formula	system	functional	remark	lowest principal value of the elastic dipole (positive if it expands the crystal) (charge -2, Fermi level at the valence band top) [eV]	middle principal value of the elastic dipole (positive if it expands the crystal) (charge -2, Fermi level at the valence band top) [eV]	highest principal value of the elastic dipole (positive if it expands the crystal) (charge -2, Fermi level at the valence band top) [eV]
wurtzite AlN	N–Zr defect pair (Nᵢ–Zr_Al), charge-state-specific ground-state geometry	r2SCAN meta-GGA	not checked against measurements	4.1	30.9	39.0